Formula; Case; Functional; Remark; Barrier height from the separately adsorbed reactants [eV]
reaction IrCp(CO)2* + H* → Ir(CO)2* + CpH* on Ir(211) precovered with 5.5 H per nm²; slab cell with a surface area of 1.82 nm²; rev-vdW-DF2; "this method missed its lab check on clean surfaces' barriers; an adsorbate's ring lies on the surface, and has nearly left its metal; the barrier may be too low, as DFT didn't follow the whole path; only an estimate, as no saddle converged"; 1.07
surface reaction Al(CH3)2Cl(ads) + RuCl2(CO)3(ads) → Al(CH3)2Cl2(ads) + RuCl(CO)3(ads) on Al/Ru-terminated RuAl(110); -; RPBE//rev-vdW-DF2; "a lower minimum lies just before the saddle; only an estimate, as no saddle converged; further bonds break past the saddle"; 0.24